| crystal | symmetry | system | method | remark | result |
|---|---|---|---|---|---|
| F segregated to the Σ3 (112)[1-10] coherent twin STGB in body-centred cubic Mo | - | interstitial, 8.22 solute atoms per nm² | r²SCAN | the solute changed the boundary's structure | nearest-neighbor F-Mo distance (shortest) 2.17 Å; minimum F-F distance 2.73 Å; F solute Bader net charge -0.79 e; dilation normal to the GB plane relative to the clean GB 0.88 Å |
| free-standing (101) slab of tetragonal (P42/nmc) ZrO2 with 5 cation layers | - | indexed on a 3.6 × 3.6 × 5.2 Å cell, with 1 HCl taken up on each face per 45 Å² cell | one-shot HSE06 on r2SCAN+rVV10 orbitals and geometries | not checked against measurements; sensitive to the arrangement of H | ionisation energy minus that of the adsorbate-free film (taken from the bulk valence band edge, mean of both sides) 0.56 eV |
| Si2ON2 | Cmc21 | Ag on Si's site | HSE06 | less sure for a partly filled d or f shell; the host's gap may be too narrow | E(0/+) - E_VBM 0.41 eV; E_CBM - E(0/+) 6.19 eV; E(−/0) - E_VBM 1.47 eV; E_CBM - E(−/0) 5.13 eV; E(2−/−) - E_VBM 2.72 eV; E_CBM - E(2−/−) 3.87 eV |
| YNi2Ge2 | I4/mmm, No. 139 | r2SCAN structure | r2SCAN + spin-orbit coupling + Boltzmann transport with a constant mean free path | the same calculation in r2SCAN missed its lab check | Hall carrier density at 295 K from the absolute value of the average Hall coefficient 25.2 ×10²² cm⁻³; Hall mobility per nm of mean free path at 295 K 0.221 cm²/(V s) |